Na2 Ni2 Se4 U1 in P-1, #2 was studied in DFT-r2SCAN, where its states at Fermi level with spin-orbit coupling equals 0.30 per eV per atom.
Hf1 Rh2 Ti3 in P4mm, #99 was studied in DFT-r2SCAN, where its states at Fermi level with spin-orbit coupling equals 0.46 per eV per atom and its cohesive energy with spin-orbit coupling equals 5.72 eV/atom.
La2 N1 Te1 in P4/nmm, #129 was studied in r2SCAN+rVV10, where its states at Fermi level with spin-orbit coupling equals 0.45 per eV per atom.
Sc3Ru2Pt in P-3m1 was studied in DFT-r2SCAN, where its states at Fermi level with spin-orbit coupling equals 0.42 per eV per atom and its cohesive energy with spin-orbit coupling equals 5.79 eV/atom.
Within r2SCAN+rVV10, Mn1 Sb4 in C2/m, #12 is found to have a states at Fermi level with spin-orbit coupling of 0.40 per eV per atom.
Within DFT-r2SCAN, Au2 Ca1 Pd1 in R-3m, #166 is found to have a states at Fermi level with spin-orbit coupling of 0.30 per eV per atom.
As1 La1 Sb1 Y1 in R3m, #160 was studied in r2SCAN+rVV10, where its states at Fermi level with spin-orbit coupling equals 0.11 per eV per atom.
Within DFT-r2SCAN, MgHfZn in P4/nmm is found to have a states at Fermi level with spin-orbit coupling of 0.49 per eV per atom and a cohesive energy with spin-orbit coupling of 3.19 eV/atom.
Au1 Hf1 In1 Zr1 in P4mm, #99 was studied in DFT-r2SCAN, where its states at Fermi level with spin-orbit coupling equals 0.71 per eV per atom.
Al3 C3 W2 Zr4 in C2/c, #15 was studied in DFT-r2SCAN, where its states at Fermi level with spin-orbit coupling equals 0.32 per eV per atom and its cohesive energy with spin-orbit coupling equals 6.53 eV/atom.
Within DFT-r2SCAN, Ba4RhSn in C2/c is found to have a states at Fermi level with spin-orbit coupling of 0.38 per eV per atom.
Within r2SCAN+rVV10, Mo2 Se2 Te4 V1 in P3m1, #156 is found to have a states at Fermi level with spin-orbit coupling of 0.16 per eV per atom.
Fr1 Hg1 Sn1 in Cm, #8 was studied in DFT-r2SCAN, where its states at Fermi level with spin-orbit coupling equals 0.31 per eV per atom.
Ga1 Sn2 Ti5 in I4/mcm, #140 was studied in DFT-r2SCAN, where its states at Fermi level with spin-orbit coupling equals 0.91 per eV per atom.
Mo2RhIr in Pmm2 was studied in DFT-r2SCAN, where its states at Fermi level with spin-orbit coupling equals 0.69 per eV per atom.
Within DFT-r2SCAN, Au5 Ba2 Ga3 in Ibam, #72 is found to have a states at Fermi level with spin-orbit coupling of 0.48 per eV per atom.
In2 Sn1 in C2/m, #12 was studied in DFT-r2SCAN, where its states at Fermi level with spin-orbit coupling equals 0.44 per eV per atom.
Within DFT-r2SCAN, Sb1 Sc8 Te3 in Pm, #6 is found to have a states at Fermi level with spin-orbit coupling of 0.68 per eV per atom.
Bi1 Mg14 Zr1 in P-6m2, #187 was studied in DFT-r2SCAN, where its states at Fermi level with spin-orbit coupling equals 0.45 per eV per atom.
La4 Se1 Si1 Te2 in P2/m, #10 was studied in r2SCAN+rVV10, where its states at Fermi level with spin-orbit coupling equals 0.44 per eV per atom.
Within r2SCAN+rVV10, Au1 I8 Np2 in P-1, #2 is found to have a states at Fermi level with spin-orbit coupling of 0.21 per eV per atom.
Sb1 Ti6 Zn1 in P-6m2, #187 was studied in DFT-r2SCAN, where its states at Fermi level with spin-orbit coupling equals 0.74 per eV per atom.
Within DFT-r2SCAN, Mg3 Pt4 Sc1 in Pmma, #51 is found to have a states at Fermi level with spin-orbit coupling of 0.33 per eV per atom and a cohesive energy with spin-orbit coupling of 4.70 eV/atom.
Al2 Sb2 Y5 in Cmce, #64 was studied in r2SCAN+rVV10, where its states at Fermi level with spin-orbit coupling equals 0.39 per eV per atom.